First-principles data

At the HISS level, low-density amorphous InGaZnO₄ (4.75 g/cm³) containing one interstitial O₂ molecule (adjacent to a void, where the charge 0 state is a triplet O₂ molecule with no metal bound to either O) (remark: a learned potential made the glass; not checked against measurements, and a related check on crystals missed; one site in one model) shows a (0/2−) defect level below the bottom of the conduction band of 0.86 eV, a (0/−) defect level below the bottom of the conduction band of 1.35 eV and a (−/2−) defect level below the bottom of the conduction band of 0.38 eV.